{"formula": "ordered Hf₀.₅Zr₀.₅O₂", "sg": "Pc", "case": "(Mg_Hf + Sr_Hf) complex, polar orthorhombic phase, Hf and Zr in alternate (001) planes, charge -1, spin 1/2, about C1 symmetry, nucleus: Zr with 7 O at 2.04 to 2.50 Å, 3.46 Å from the atom with the most spin", "xc": "PBEsol on HSE06 geometries", "remark": "this charge is never the stable one; the isotropic part is numerically unsure by about 3 MHz; the isotropic part lacks core polarization", "a_iso(⁹¹Zr) [MHz]": 4.53}
{"formula": "zircon-type ZrSiO₄", "case": "(V_O + V_Si) complex, charge -1, spin 1/2, about C1 symmetry, nucleus: Zr with 8 O at 2.00 to 2.40 Å, 2.15 Å from the atom with the most spin", "xc": "PBEsol on HSE06 geometries", "remark": "this charge is never the stable one; the isotropic part is numerically unsure by about 3 MHz; the isotropic part lacks core polarization", "a_iso(⁹¹Zr) [MHz]": -3.95}
{"formula": "monoclinic ZrO2", "sg": "P21/c", "case": "C on O's site next to Ga on Zr's site, charge 0, spin 1/2, on the O site with 3 Zr at a mean 2.09 Å, about C1 symmetry, nucleus: Zr with 7 O at 2.04 to 2.35 Å, 3.32 Å from the atom with the most spin", "xc": "PBEsol on HSE06 geometries", "remark": "this charge is never the stable one; the isotropic part is numerically unsure by about 3 MHz; the isotropic part lacks core polarization", "a_iso(⁹¹Zr) [MHz]": -8.08}
{"formula": "alpha-quartz SiO2", "sg": "P3221", "case": "S on O's site next to Zr on Si's site, charge +1, spin 1/2, about C1 symmetry, nucleus: Zr with 5 O at 1.90 to 2.57 Å and 1 S at 2.75 Å, part of the defect, 2.75 Å from the atom with the most spin", "xc": "r2SCAN on HSE06 geometries", "remark": "the isotropic part is numerically unsure by about 3 MHz; the isotropic part lacks core polarization; in a test radical the isotropic part was over 25% off the all-electron value", "a_iso(⁹¹Zr) [MHz]": 12.0}
{"formula": "monoclinic HfO₂", "case": "(Zr_Hf + Cuᵢ) complex, charge +2, spin 1/2, about C1 symmetry, nucleus: Zr with 7 O at 2.04 to 2.26 Å, part of the defect, 3.8 Å from the atom with the most spin", "xc": "HSE06", "remark": "hardly checked against measurements for such a metal; the isotropic part is numerically unsure by about 3 MHz; the isotropic part lacks core polarization", "a_iso(⁹¹Zr) [MHz]": -1.38}
{"formula": "wurtzite AlN", "sg": "P6₃mc", "case": "(B_Al + Zr_Al) complex, charge 0, spin 1/2, about C1 symmetry, nucleus: Zr with 5 N at 2.08 to 2.77 Å, part of the defect and with the most spin", "xc": "HSE06", "remark": "hardly checked against measurements for such a metal; much of the isotropic part may be the PAW potential's error; the isotropic part is numerically unsure by about 3 MHz; the orbital term is left out, and may be large; the isotropic part lacks core polarization", "a_iso(⁹¹Zr) [MHz]": 50.8}